Task: estimate the SevenNet-l3i5 (machine-learned potential) result for the (001) surface of FeAsTe (P21/c) (11.2 Å film).
Answer: surface energy σ 0.79 J/m²

Task: estimate the r²SCAN-L result for hexagonal BaAl₄O₇ (P6₃/m) (remark: doubtful).
Answer: directional harmonic mean hole mass ⟨1/mh*⟩⁻¹ 3.858 m0